{"compound": "Zr₄InSiC₂", "space_group": "P6̄m2", "method": "HSE06", "remark": "doubtful: it includes the strain energy of another functional's geometry", "heat of formation [eV per atom]": -0.87}
{"compound": "lithium hexafluoroplumbate(IV)", "space_group": "P3̄1m", "method": "vdW-DF3-opt2", "remark": "doubtful: it includes the strain energy of another functional's geometry", "heat of formation [eV per atom]": -2.53}
{"compound": "W₄Rh₅Zn", "space_group": "P4/mmm", "method": "HSE06", "remark": "doubtful: it includes the strain energy of another functional's geometry", "heat of formation [eV per atom]": -0.29}
{"compound": "SrPdZnGa₂", "space_group": "I4̄m2", "method": "BEEF-vdW", "remark": "doubtful: it includes the strain energy of another functional's geometry", "heat of formation [eV per atom]": -0.50}
{"compound": "alpha-trisilicon tetranitride", "method": "vdW-DF", "remark": "doubtful: it includes the strain energy of another functional's geometry", "heat of formation [eV per atom]": -1.13, "observed": "formation enthalpy -1.26 eV/atom (α)"}
{"compound": "Tl₂Cu₂GeTe₄", "space_group": "Fmm2", "method": "HSE06", "heat of formation [eV per atom]": -0.24}
{"compound": "Sr₂Sn₃O₈", "space_group": "C2/m", "method": "r2SCAN", "heat of formation [eV per atom]": -2.35}
{"compound": "Hf₄IrAs", "space_group": "P4/mcc", "method": "r2SCAN", "heat of formation [eV per atom]": -0.79}
{"compound": "La₂NiAu₂", "space_group": "C2/m", "method": "PET-OMat-S (machine-learned potential)", "heat of formation [eV per atom]": -0.70}
{"compound": "NbSn₂S₆", "space_group": "R3̄", "system": "two-dimensional crystal, thickness 1 layer", "method": "rVV10", "heat of formation [eV per atom]": -0.58}
{"compound": "HfTiGe₂Se₈", "space_group": "I4̄", "method": "PET-MAD-S 1.6 (machine-learned potential)", "heat of formation [eV per atom]": -0.62}
{"compound": "Sn₅Ge₄Si", "space_group": "Cm", "method": "HSE06", "remark": "doubtful: it includes the strain energy of another functional's geometry", "heat of formation [eV per atom]": 0.05}
{"compound": "BaNiGe₂", "space_group": "R3̄m", "method": "r2SCAN+rVV10", "heat of formation [eV per atom]": -0.53}
{"compound": "Zn₃Hg₄STe₆", "space_group": "Cm", "method": "r2SCAN", "heat of formation [eV per atom]": -0.35}
{"compound": "TaRuCo", "space_group": "P6₃/mmc", "method": "r2SCAN", "heat of formation [eV per atom]": -0.24}
{"compound": "HfVS₂Te₂", "space_group": "P2/m", "system": "two-dimensional crystal, thickness 1 layer", "method": "r2SCAN", "remark": "doubtful: it includes the strain energy of another functional's geometry", "heat of formation [eV per atom]": -0.96}